First-principles data

compound, observed, theory, remark, result
cubic Ge(110)/cubic GaP(110) stack, "the interface of Ge with GaP: valence band offset 0.8 eV (Ge's edge is the higher, (110) face, amorphous Ge on GaP(110), photoemission), conduction band offset 0.77 eV (in size, (110) face, amorphous Ge on GaP(110), photoemission)", r2SCAN+rVV10 with HSE06 band edges, -, valence band offset (film relative to the substrate) 1.23 eV; conduction band offset (film relative to the substrate) -0.31 eV
PdBi2 in contact with Si(110), -, r2SCAN with HSE06 band edges, this method failed its lab check, Schottky barrier Φ_n 0.68 eV; Schottky barrier Φ_p 0.43 eV
Au(111) on Ga-ended Ti2GaC(0001) (211 MAX structure), -, r2SCAN+rVV10, this method failed its lab check, interface separation energy 2.68 J/m2; work of adhesion (lesser of the work of separation and twice the metal surface energy) 2.45 J/m2; equilibrium wetting angle θ_eq 0 °
rhombohedral YOF(01-12)/bcc Mo(111), -, r2SCAN+rVV10, this method missed its lab check, zero-frequency relative permittivity of the film's bulk crystal in the out-of-plane direction 12.1; high-frequency relative permittivity ε_∞ of the film's bulk crystal along the interface normal 3.31
CoSn2 on AlGaN2(10-10), -, r²SCAN, -, interfacial energy σ 1.71 J/m2
tetragonal BaTiO3(110)/monoclinic Pb2O3(100) stack, -, r2SCAN+rVV10 with HSE06 band edges, -, valence band offset (film relative to the substrate) -1.16 eV; conduction band offset (film relative to the substrate) 0.14 eV
VN(100)–1L-MoSSe (Se side down) interface, -, r2SCAN+rVV10 with HSE06 band edges, "this method failed a lab check: a barrier's change between two contacts, against spectra", Schottky barrier Φ_n 0.436 eV; Schottky barrier Φ_p 1.512 eV
P63/mmc Mg(10-10) on Pnma TcP3(100), -, r2SCAN+rVV10 with HSE06 band edges, this method failed a lab check: a barrier's change between two metals on one substrate, Schottky barrier Φ_n 0.32 eV; Schottky barrier Φ_p 0.63 eV
"Ti5Si3 on Si(110), with segregated Er", -, r2SCAN with HSE06 band edges, this method failed its lab check; 4f levels left out, Schottky barrier Φ_n 0.23 eV; Schottky barrier Φ_p 0.89 eV
Ce(001) coating on rutile-type TiO2(100), -, r2SCAN+rVV10, -, equilibrium interface separation d_eq 1.33 Å
ZrB2 in contact with Ge(111), -, r2SCAN with HSE06 band edges, this method failed its lab check, Schottky barrier Φ_n 0.60 eV; Schottky barrier Φ_p 0.06 eV
amorphous Al2O3 with a Cr3Pt overlayer, -, r²SCAN, a learned potential made the glass, vacuum WF of the gate electrode with the dielectric removed 4.172 eV; rigid work of separation 2.292 J/m2
tetragonal AlInAs2(001) [zincblende (100)]/rhombohedral LaCuO2(01-12), -, r2SCAN+rVV10, -, work of separation per unit area 0.87 J/m2; d_min (film–substrate) 2.22 Å; interfacial dipole 1.34 eV
C-type Lu2O3(100)/orthorhombic ScAlN2(010) [wurtzite (10-10)], -, r2SCAN+rVV10, -, work of separation per unit area 1.99 J/m2; d_min (film–substrate) 2.00 Å; interfacial dipole -0.47 eV
Sc(0001)–1L-GaTe interface, -, r2SCAN+rVV10 with HSE06 band edges, "the sheet didn't stay whole; this method failed a lab check: a barrier's change between two contacts, against spectra", Schottky barrier Φ_n 0.886 eV; Schottky barrier Φ_p 1.236 eV
Pt3Sn(111) coating on AlPO4(10−12), -, r2SCAN+rVV10, -, equilibrium interface separation d_eq 2.26 Å